## Re9C2N (space group P-62m)
DFT-PBEsol results
compression modulus: 419 GPa